Calculated properties

Compound & System & Functional & Remark & Shortest Cu-Rh distance from the solute [Å] & Bader charge of the Cu solute [e] & Hirshfeld magnetic moment of the Cu solute [μB] & Voronoi volume of the Cu solute [Å³] \\
\hline
Cu at the Rh(111)/TaN(0001) coincidence interface with Ta-terminated WC-type TaN & site of lowest segregation energy, one solute atom per 1.00 nm², near-coincidence match of 16:13 surface cells, in-plane rotation 13.9°, misfit accommodated by straining TaN 1.5% and 1.5% & r2SCAN meta-GGA & an idealized interface, with no sites tried inside the TaN & 2.59 & 0.22 & 0.00 & 13.6 \\